Simulation summary

When a Zn atom (bonded to 4 O; 3.48 Å from the defect) at interstitial H (charge -1; as a hydroxyl; nearest metals Ga at 2.5 Å, Zn at 2.6 Å, Zn at 2.8 Å, Zn at 2.8 Å and Ga at 3.1 Å) in amorphous Ga-Zn oxide (Ga:Zn = 1:1) is calculated with LAK on r2SCAN geometries (remark: such values missed their lab check; a learned potential made the glass; metals trap two of the electrons; includes a lasting rearrangement of the glass), the ⁶⁷Zn NQCC (C_Q) is 28.6 MHz. We ran r²SCAN on a Zn atom (bonded to 4 O; 3.99 Å from the defect) at an O vacancy holding one H (charge -1; as H on metal; the missing O was bonded to 1 Ga and 3 Zn; nearest metals Zn at 1.6 Å, Zn at 2.2 Å, Zn at 2.2 Å, Ga at 2.3 Å and Zn at 3.3 Å) in amorphous Ga-Zn oxide (Ga:Zn = 1:5) (remark: such values missed their lab check; a learned potential made the glass; it may ionize in a larger cell; metals trap two of the electrons, and in HSE06 such forms are almost never as stable as charge +1) and found that its ⁶⁷Zn NQCC (C_Q) is -22.2 MHz and its EFG asymmetry parameter η is 0.69. We ran LAK on r2SCAN geometries on a Zn atom (bonded to 4 O at 1.92 to 2.18 Å) in amorphous In-Ga-Zn oxide (In:Ga:Zn = 2:1:3) (defect-free, quenched sample 4) (remark: such values missed their lab check; a learned potential made the glass) and found that its ⁶⁷Zn NQCC (C_Q) is -30.3 MHz. When a Zn atom (bonded to 4 O; 3.45 Å from the defect) at an O vacancy (charge +2; the missing O was bonded to 4 Zn; nearest metals Zn at 2.1 Å, Zn at 2.4 Å, Zn at 2.5 Å, Zn at 3.1 Å and Zn at 3.2 Å) in amorphous In-Zn oxide (In:Zn = 1:5) is calculated with LAK on r2SCAN geometries (remark: such values missed their lab check; a learned potential made the glass; includes a lasting rearrangement of the glass), the ⁶⁷Zn NQCC (C_Q) is -14.8 MHz. We ran HSE06 on r2SCAN geometries on a Zn atom (bonded to 4 O; 3.40 Å from the defect) at interstitial H (charge -1; as H on metal; nearest metals Zn at 1.7 Å, Ga at 1.7 Å, Ga at 2.7 Å, Zn at 2.8 Å and Zn at 3.1 Å) in amorphous gallium-zinc oxide (1:2 Ga:Zn) (remark: such values missed their lab check; a learned potential made the glass; usually not the lowest form at this charge) and found that its ⁶⁷Zn NQCC (C_Q) is 22.2 MHz. When a Zn atom (neighbours O at 1.94, 1.96 and 2.05 Å; H at 1.66 Å; nearest metal Ga at 2.91 Å; 1.66 Å from the defect) at an O vacancy holding one H (charge +1; as H on metal; the missing O was bonded to 1 In and 2 Zn; nearest metals Zn at 1.9 Å, In at 1.9 Å, Zn at 1.9 Å, Ga at 3.5 Å and Ga at 3.7 Å) in amorphous In-Ga-Zn-O (In:Ga:Zn = 1:2:1) is calculated with r²SCAN (remark: such values missed their lab check; a learned potential made the glass; includes a lasting rearrangement of the glass), the ⁶⁷Zn NQCC (C_Q) is 34.2 MHz and the EFG asymmetry parameter η is 0.23. When a Zn atom (bonded to 3 O; to 4 O without the defect; 1.81 Å from the defect) at an O vacancy with one H 2.9 Å away (charge -1; as H on metal; the missing O was bonded to 1 Ga and 2 Zn; the metals nearest to the vacant site are Ga at 1.5 Å, Zn at 1.7 Å, Zn at 1.8 Å, Zn at 2.7 Å and Ga at 3.3 Å) in amorphous In-Ga-Zn oxide (In:Ga:Zn = 1:3:6) is calculated with LAK on r2SCAN geometries (remark: such values missed their lab check; a learned potential made the glass; metals trap two of the electrons, and in HSE06 such forms are almost never as stable as charge +1), the ⁶⁷Zn NQCC (C_Q) is -33.9 MHz. When a Zn atom (bonded to 4 O; 3.52 Å from the defect) at an O vacancy (charge 0; the missing O was bonded to 1 In, 1 Ga and 2 Zn; nearest metals Zn at 1.8 Å, In at 1.9 Å, Zn at 1.9 Å, Ga at 2.5 Å and Zn at 3.4 Å) in amorphous In-Ga-Zn oxide (In:Ga:Zn = 1:1:2) is calculated with r²SCAN (remark: such values missed their lab check; a learned potential made the glass; the sign means little, as η is near 1), the ⁶⁷Zn NQCC (C_Q) is -12.3 MHz and the EFG asymmetry parameter η is 0.90. We ran r²SCAN on a Zn atom (bonded to 4 O; to 5 O without the defect; 2.68 Å from the defect) at an O vacancy holding one H (charge +1; as H on metal; the missing O was bonded to 3 In and 1 Zn; nearest metals In at 1.9 Å, In at 2.3 Å, In at 2.3 Å, Zn at 2.7 Å and In at 3.3 Å) in amorphous indium-zinc oxide (2:1 In:Zn) (remark: such values missed their lab check; a learned potential made the glass) and found that its ⁶⁷Zn NQCC (C_Q) is 30.1 MHz and its EFG asymmetry parameter η is 0.36. When a Zn atom (bonded to 5 O; 3.04 Å from the defect) at an O vacancy holding two H (charge +2; as one H on metal and a hydroxyl; the missing O was bonded to 1 In and 3 Zn; nearest metals In at 1.9 Å, Zn at 2.2 Å, Zn at 2.2 Å, Zn at 2.3 Å and In at 3.3 Å) in amorphous indium-zinc oxide (1:3 In:Zn) is calculated with HSE06 on r2SCAN geometries (remark: such values missed their lab check; a learned potential made the glass), the ⁶⁷Zn NQCC (C_Q) is -15.2 MHz. When a Zn atom (bonded to 4 O; 3.89 Å from the defect) at an O vacancy holding one H (charge -1; as H on metal; the missing O was bonded to 2 Ga and 1 Zn; nearest metals Ga at 1.4 Å, Ga at 1.8 Å, Zn at 2.8 Å, Ga at 3.2 Å and Ga at 3.3 Å) in amorphous gallium-zinc oxide (5:1 Ga:Zn) is calculated with HSE06 on r2SCAN geometries (remark: such values missed their lab check; a learned potential made the glass; metals trap two of the electrons), the ⁶⁷Zn NQCC (C_Q) is 40.1 MHz. When a Zn atom (bonded to 5 O at 1.91 to 2.49 Å) in amorphous In-Ga-Zn-O (In:Ga:Zn = 3:1:1) (non-defective cell, melt-quench realization 8) is calculated with r2SCAN with semicore states (remark: such values missed their lab check; a learned potential made the glass), the ⁶⁷Zn NQCC (C_Q) is -19.0 MHz.